Computed values

| Crystal | Symmetry | Case | Method | Remark | Formation enthalpy [eV] |
|---|---|---|---|---|---|
| Mg2VRh5B2 | P4/mbm | neutral Rh vacancy (14-fold site), 40-atom cell, from the pure elements | r2SCAN+D3(BJ)-ATM | doubtful: it includes the strain energy of another functional's geometry | 2.83 |
| Al2GaSc3N6 | P-3m1 | neutral point defect Sc_Ga, 48-atom simulation cell, with respect to the elemental phases | DFT (r2SCAN) | - | -3.62 |
| InCu2 | Fd-3m | neutral point defect B_i, indium-rich, 24 atoms/cell | DFT (PBEsol) | - | 2.53 |
| CaNi2SiAs | I4mm | neutral As-on-Ni antisite, 25-atom cell, from the pure elements | DFT-LDA | doubtful: it includes the strain energy of another functional's geometry | 1.59 |
| SnCdPb2Se4 | P2/m | neutral point defect Sn_Cd, 32-atom simulation cell, with respect to the elemental phases | DFT (r2SCAN) | - | 0.43 |
| Mg3Cd2HgTe6 | P3m1 | neutral Cd-on-Hg antisite, 48-atom cell, from the pure elements | PET-MAD-S 1.6+D3(BJ) (machine-learned potential) | - | -0.71 |
| Pb7S2Se2Te3 | P-1 | neutral Pb vacancy (next to 2 Se and 4 Te), 28-atom cell, from the pure elements | DFT (PBEsol) | - | 2.02 |
| MgSnAt4 | - | neutral Sn vacancy in a sheet, 36-atom cell, from the pure elements | hybrid DFT (HSE06) | doubtful: it includes the strain energy of another functional's geometry | 2.11 |
| NiFe2Mn | P-6m2 | neutral point defect Fe_Ni, 36-atom simulation cell, with respect to the elemental phases | DFT (r2SCAN) | - | -0.02 |
| Ni6Ti5Mg | C2/m | neutral point defect v_Ti (site 1 of 3), 24-atom simulation cell, with respect to the elemental phases | DFT (r2SCAN) | - | 0.97 |
| RhSr3N3 | P63/m | neutral point defect v_Rh, 28-atom simulation cell, with respect to the elemental phases | r2SCAN+SOC | - | 3.69 |
| TaWMo2S8 | Pm | neutral S vacancy (site 4 of 8), 24-atom cell, from the pure elements | r2SCAN+D3(BJ) | - | 3.72 |
| Ga2Ni5Si | I4/mmm | neutral point defect Si_Ni (next to 8 Ni and 4 Si), 32-atom simulation cell, with respect to the elemental phases | r2SCAN+rVV10 | - | -0.26 |
| VHfO4 | P2/c | neutral point defect Va_O (4-fold site), 24-atom simulation cell, with respect to the elemental phases | DFT (PBEsol) | - | 4.83 |
| Al3CuNiPt | P3m1 | neutral point defect v_Pt, 36-atom simulation cell, with respect to the elemental phases | DFT (r2SCAN) | - | 2.41 |
| W5Nb2Ta3 | P2/m | neutral point defect W_Ta (next to 1 Nb, 3 Ta and 4 W), 40-atom simulation cell, with respect to the elemental phases | MACE-MPA-0 (machine-learned potential) | - | -0.08 |
| Nb3CN2 | Immm | neutral C-on-N antisite, 30-atom cell, from the pure elements | DFT (PBEsol) | - | 1.08 |
| Sn5Ge3Si4 | P1 | neutral point defect v_Ge (next to 2 Si and 2 Sn), 24-atom simulation cell, with respect to the elemental phases | DFT (PBEsol) | doubtful | 0.96 |
| Sn2Pd9Fe | P4/mmm | neutral point defect v_Pd (site 3 of 4), 24-atom simulation cell, with respect to the elemental phases | DFT (r2SCAN) | doubtful: it includes the strain energy of another functional's geometry | 1.00 |
| La8Sn5Te | I-4 | neutral Sn-on-La antisite (site 1 of 2), 28-atom cell, from the pure elements | r2SCAN+SOC | doubtful: it includes the strain energy of another functional's geometry | 1.32 |
| Ni2MoSi2 | P4/mbm | neutral point defect Ni_Mo, 30-atom simulation cell, with respect to the elemental phases | r2SCAN+rVV10 | - | 0.63 |
| Al3InAs3Sb | Amm2 | neutral point defect In_Sb, 32-atom simulation cell, with respect to the elemental phases | PET-OMat-S (machine-learned potential) | - | 2.09 |
| VBaKF6 | P3m1 | neutral point defect Va_F (site 2 of 2), 27-atom simulation cell, with respect to the elemental phases | DFT (PBEsol) | - | 5.15 |
| VNi2Zn | P4/mmm | neutral Ni vacancy, 32-atom cell, from the pure elements | hybrid DFT (HSE06) | doubtful: it includes the strain energy of another functional's geometry | 1.99 |
| Pt2Ta2HfS10 | P-1 | neutral point defect Pt_i, 30-atom simulation cell, with respect to the elemental phases | BEEF-vdW | doubtful: it includes the strain energy of another functional's geometry | 1.18 |
| scandium sesquitelluride (Sc2Te3) | Immm | neutral point defect v_Sc, tellurium-rich, 45 atoms/cell | DFT (r2SCAN) | - | 1.74 |
| SrAg2Te2 | I4/mmm | neutral Ag vacancy, 25-atom cell, from the pure elements | DFT (PBEsol) | - | 0.42 |
| Al3Ag7Ca2 | P2/m | neutral point defect Ca_Ag (site 2 of 5), 24-atom simulation cell, with respect to the elemental phases | DFT-LDA | doubtful: it includes the strain energy of another functional's geometry | -0.08 |
| Ti3ZrC3N | R3m | neutral point defect v_C (site 1 of 3), 32-atom simulation cell, with respect to the elemental phases | PET-OMat-S (machine-learned potential) | - | 1.09 |
| Mn6Ge2P | P-62m | neutral point defect v_Ge, 27-atom simulation cell, with respect to the elemental phases | hybrid DFT (HSE06) | doubtful: it includes the strain energy of another functional's geometry | 1.09 |
| Zr2PtPd5 | Pbam | neutral Zr vacancy, 32-atom cell, from the pure elements | MS-PBEl | doubtful: it includes the strain energy of another functional's geometry | 4.00 |
| TeI4 | P-1 | neutral I vacancy (site 4 of 4), 30-atom cell, I-rich | PET-OMat-S (machine-learned potential) | doubtful: it includes the strain energy of another functional's geometry | 0.95 |